Calculated properties

| Compound | Symmetry | System | Theory | Remark | Indium-115 isotropic HFC constant [MHz] | ¹¹⁵In anisotropic HF coupling A_aniso (A∥ = A_iso + 2A_aniso) [MHz] |
|---|---|---|---|---|---|---|
| InGaZnO4 | P2/m | Zn on Ga's site, Ga and Zn ordered in rows, charge +1, spin 1, about Cs symmetry, nucleus: In with 6 O at 2.16 to 2.23 Å, 4.68 Å from the atom with the most spin | DD-PBE0 on HSE06 geometries | the isotropic part lacks core polarization | -10.3 | 0.23 |
| bixbyite diindium trioxide | - | complex of a H interstitial defect and a Zn-on-In substitution, charge +1, spin 1/2, on the In site with 6 O at a mean 2.19 Å, about C1 symmetry, nucleus: In with 6 O at 2.13 to 2.29 Å, 4.79 Å from the atom with the most spin | DD-PBE0 on HSE06 geometries | the isotropic part lacks core polarization | -45.9 | 1.56 |